Calculated properties

Ca5CdO6 in C2/m by HSE06 hybrid DFT → theoretical direct band gap 4.90 eV, theoretical Eg^SOC 4.74 eV